Simulation summary

one Sb atom on free-standing monolayer 1H-MoSe2 with one Mo vacancy, at its deepest site | r2SCAN+rVV10 | distance from the sheet's mid-plane: 0.00 angstrom | Bader charge of Sb: 1.16 e | atomic moment of antimony by Hirshfeld analysis: 0.01 μ_B | total spin moment of the cell: 1 μ_B | d_min(Sb–Se): 2.65 angstrom
amorphous SiOCN with 11% H (modelled as Si40O40N18C10H14), reaction Si-N + H2 → Si-H + H-N of one molecule with one Si-N bond, at one 1.71 Å bond picked as typical, with the attacked Si bonded to 1 O and 3 N, and the leaving N to 3 Si at angles of 117° and 135° to the bond, at the transition state | r2SCAN+rVV10 (remark: the glass is a bond-switching model; the attacked bond doesn't fully break; a higher saddle may lie on the way) | net charge on the attacked Si by Bader partitioning: 3.12 e | q_Bader(leaving N): -2.15 e | q_Bader(attacking H of the molecule): -0.60 e | partial charge (Bader) on the transferred H: 0.40 e